rev-vdW-DF2//r2SCAN+rVV10 gives the etch step (*N)2SiF2 + HF(g) + iPrOH(g) → (*N)SiF3 + *NH + CH3(CH(CH3)(OH))(g) (HF breaking the Si-N back bond, with iPrOH as the proton's relay; once the site has reacted with 1 HF; the site also has a dative bond to *NH2) on (0001) surface of β-Si3N4 terminated by NH2 (6.0 nm⁻²) and NH (6.0 nm⁻²) (periodic slab with a lateral area of 1.50 nm²) (remark: not checked against measurements) a reaction energy (from the separated reactants to the separated products) of -0.51 eV and a reaction energy (from the separated reactants to the adsorbed products, before desorption) of -1.03 eV. optB88-vdW//r2SCAN+rVV10 predicts that the reaction AsH3 → AsH2* + H* (with the H going to the surface's O) on a-Al2O3 with an OH site density of 7.2 sites/nm² (lateral cell area: 1.11 nm²) (remark: not checked against measurements; one patch of a glass that a learned potential made; the slab has a lower form) has a reaction energy (from the separated reactants to the adsorbed products, with the surface annealed) of -0.05 eV. rev-vdW-DF2 gives the reaction TiCpCl* → TiCl* + (Cp)* on Si-terminated TiSi(210) (axes b < c < a) (remark: this method puts whole depositions too far uphill) a reaction energy (each species adsorbed separately) of 1.43 eV. optB88-vdW//rev-vdW-DF2 predicts that the reaction CH2CNH* → CH2CN* + H* on Si-terminated NiSi2(111) (remark: not checked against measurements) has a reaction energy (each species adsorbed separately) of 0.31 eV.